Computed values

| Formula | Symmetry | Case | Theory | Remark | Result |
|---|---|---|---|---|---|
| zinc-blende GaAs | F-43m | O on As's site next to Se on As's site, charge +1, spin 1/2, about Cs symmetry, nucleus: O with 3 Ga at 2.01 to 2.02 Å, part of the defect, 2.98 Å from the atom with the most spin | r²SCAN on HSE06 geometries | this charge is never the stable one | quadrupole coupling eQVzz/h of ¹⁷O 6.70 MHz; net spin on the atom (in its Voronoi cell) 0.085 electrons |
| monoclinic hafnium oxide | - | Ba_Hf–Ta_Hf, charge -2, spin 1/2, about C1 symmetry, nucleus: O with 1 Hf at 1.99 Å, 1 Ta at 1.99 Å and 1 Ba at 2.55 Å, 1.99 Å from the atom with the most spin | r²SCAN on HSE06 geometries | - | quadrupole coupling eQVzz/h of ¹⁷O -2.05 MHz; net spin on the atom (in its Voronoi cell) 0.040 electrons |
| rutile SnO2 | P42/mnm | Mn on Sn's site, charge 0, spin 3/2, about D2h symmetry, nucleus: O with 1 Mn at 1.96 Å and 2 Sn at 2.09 Å, 1.96 Å from the atom with the most spin, mean of 2 alike | r²SCAN on HSE06 geometries | - | quadrupole coupling eQVzz/h of ¹⁷O 7.04 MHz; net spin on the atom (in its Voronoi cell) 0.004 electrons |
| monoclinic zirconia | P21/c | Mg_Zr–V_O, charge -1, spin 1/2, on the O site with 3 Zr at a mean 2.09 Å, about C1 symmetry, nucleus: O with 4 Zr at 2.12 to 2.27 Å, 4.95 Å from the atom with the most spin | PBEsol on HSE06 geometries | the sign means little, as η is near 1 | quadrupole coupling eQVzz/h of ¹⁷O -0.71 MHz |
| alpha-Al2O3 | R-3c | Zr on Al's site next to interstitial H, charge +1, spin 1/2, about C1 symmetry, nucleus: O with 3 Al at 1.85 to 1.98 Å, 1 Zr at 2.01 Å and 1 H at 2.07 Å, 2.07 Å from the atom with the most spin, mean of 2 alike | r²SCAN on HSE06 geometries | this charge is never the stable one | quadrupole coupling eQVzz/h of ¹⁷O 2.40 MHz; net spin on the atom (in its Voronoi cell) 0.037 electrons |
| zircon-type hafnium silicate | - | Ni_Hf, charge 0, spin 1, about C1 symmetry, nucleus: O with 1 Si at 1.63 Å, 1 Hf at 2.06 Å and 1 Ni at 2.14 Å, 2.14 Å from the atom with the most spin | DD-PBE0 on HSE06 geometries | the sign means little, as η is near 1 | quadrupole coupling eQVzz/h of ¹⁷O 3.34 MHz |
| hexagonal lanthanum oxide | - | Mn_La, charge 0, spin 2, about C1 symmetry, nucleus: O with 3 La at 2.28 to 2.34 Å, 3.15 Å from the atom with the most spin | r²SCAN on HSE06 geometries | - | quadrupole coupling eQVzz/h of ¹⁷O 1.13 MHz; net spin on the atom (in its Voronoi cell) 0.018 electrons |
| ordered Hf0.5Zr0.5O2 | Pc | Ga_Hf–Ta_Hf, polar orthorhombic phase, Hf and Zr in alternate (001) planes, charge +1, spin 1/2, about C1 symmetry, nucleus: O with 2 Zr at 2.04 to 2.15 Å and 1 Hf at 2.14 Å, 2.83 Å from the atom with the most spin | r²SCAN on HSE06 geometries | a lower, rearranged state exists | quadrupole coupling eQVzz/h of ¹⁷O 1.97 MHz; net spin on the atom (in its Voronoi cell) 0.016 electrons |
| α-quartz SiO2 | P3221 | F on O's site next to Zr on Si's site, charge 0, spin 1/2, about C1 symmetry, nucleus: O with 2 Si at 1.61 to 1.62 Å, 3.68 Å from the atom with the most spin | r²SCAN on HSE06 geometries | this charge is never the stable one | quadrupole coupling eQVzz/h of ¹⁷O -5.24 MHz; net spin on the atom (in its Voronoi cell) 0.054 electrons |
| antiferrodistortive strontium titanate | - | Ir_Ti, charge +2, spin 3/2, about C1 symmetry, nucleus: O with 1 Ir at 1.89 Å, 1 Ti at 2.12 Å and 2 Sr at 2.67 to 2.77 Å, 1.89 Å from the atom with the most spin, mean of 2 alike | r²SCAN on HSE06 geometries | some of the distortion may be the host's own | quadrupole coupling eQVzz/h of ¹⁷O -4.94 MHz; net spin on the atom (in its Voronoi cell) 0.229 electrons |
| cubic indium oxide | - | Ru_In, charge +1, spin 1, on the In site with 6 O at a mean 2.18 Å, about Ci symmetry, nucleus: O with 1 Ru at 1.97 Å and 3 In at 2.22 to 2.30 Å, 1.97 Å from the atom with the most spin, mean of 2 alike | r²SCAN on HSE06 geometries | - | quadrupole coupling eQVzz/h of ¹⁷O -2.88 MHz; net spin on the atom (in its Voronoi cell) 0.112 electrons |
| wurtzite zinc(II) oxide | P6_3mc, No. 186 | Zn-site Tc, charge +1, spin 2, about Cs symmetry, nucleus: O with 3 Zn at 1.99 to 2.01 Å and 1 Tc at 2.10 Å, 2.1 Å from the atom with the most spin | r²SCAN on HSE06 geometries | - | quadrupole coupling eQVzz/h of ¹⁷O -0.53 MHz; net spin on the atom (in its Voronoi cell) 0.050 electrons |
| MgO | Fm-3m | Al on Mg's site next to a vacancy of Mg, charge +1, spin 1, about C2v symmetry, nucleus: O with 6 Mg at 2.08 to 2.14 Å, 2.95 Å from the atom with the most spin, mean of 4 alike | r²SCAN on HSE06 geometries | - | quadrupole coupling eQVzz/h of ¹⁷O -0.68 MHz; net spin on the atom (in its Voronoi cell) 0.033 electrons |
| IGZO | P2/m | V_O–V_O, Ga and Zn ordered in rows, charge +1, spin 1/2, on the O site with 3 In and 1 Zn at a mean 2.12 Å and the O site with 3 In and 1 Zn at a mean 2.12 Å, about C2h symmetry, nucleus: O with 1 Ga at 1.94 Å and 3 In at 2.19 to 2.24 Å, 2.19 Å from the atom with the most spin, mean of 4 alike | r²SCAN on HSE06 geometries | this charge is never the stable one | quadrupole coupling eQVzz/h of ¹⁷O -1.48 MHz; net spin on the atom (in its Voronoi cell) 0.020 electrons |
| beta-gallium oxide | - | Re_Ga, charge +1, spin 3/2, on the Ga site with 6 O at a mean 2.00 Å, about Cs symmetry, nucleus: O with 2 Ga at 1.85 Å and 1 Re at 2.00 Å, 2.0 Å from the atom with the most spin | r²SCAN on HSE06 geometries | - | quadrupole coupling eQVzz/h of ¹⁷O 6.16 MHz; net spin on the atom (in its Voronoi cell) 0.123 electrons |
| argutite (germanium dioxide) | - | Mo_Ge, charge 0, spin 1, about D2h symmetry, nucleus: O with 3 Ge at 1.88 to 1.91 Å, 3.93 Å from the atom with the most spin, mean of 8 alike | r²SCAN on HSE06 geometries | - | quadrupole coupling eQVzz/h of ¹⁷O 7.81 MHz; net spin on the atom (in its Voronoi cell) 0.001 electrons |
| cubic yttrium oxide | Ia-3 | Ge_Y–H_i, charge +1, spin 1/2, on the Y site with 6 O at a mean 2.28 Å, about C1 symmetry, nucleus: O with 1 Ge at 1.85 Å and 3 Y at 2.33 to 2.54 Å, 1.85 Å from the atom with the most spin | r²SCAN on HSE06 geometries | this charge is never the stable one | quadrupole coupling eQVzz/h of ¹⁷O -4.80 MHz; net spin on the atom (in its Voronoi cell) 0.121 electrons |
| wurtzite aluminum nitride | - | O_N–Zr_Al, charge 0, spin 1, about Cs symmetry, nucleus: O with 3 Al at 1.82 to 1.97 Å and 1 Zr at 2.21 Å, part of the defect, 2.21 Å from the atom with the most spin | r²SCAN on HSE06 geometries | the ground state is unsure | quadrupole coupling eQVzz/h of ¹⁷O 1.66 MHz; net spin on the atom (in its Voronoi cell) 0.125 electrons |
| zircon-type ZrSiO4 | - | F_O–N_O, charge -1, spin 1/2, about Cs symmetry, nucleus: O with 1 Si at 1.63 Å and 2 Zr at 2.18 to 2.32 Å, 2.32 Å from the atom with the most spin | r²SCAN on HSE06 geometries | this charge is never the stable one | quadrupole coupling eQVzz/h of ¹⁷O -3.06 MHz; net spin on the atom (in its Voronoi cell) 0.009 electrons |
| rutile (titanium dioxide) | - | Tc_Ti, charge -2, spin 3/2, about Cs symmetry, nucleus: O with 2 Ti at 1.86 to 1.94 Å and 1 Tc at 2.05 Å, 2.05 Å from the atom with the most spin, mean of 2 alike | r²SCAN on HSE06 geometries | this charge is never the stable one | quadrupole coupling eQVzz/h of ¹⁷O -2.63 MHz; net spin on the atom (in its Voronoi cell) 0.041 electrons |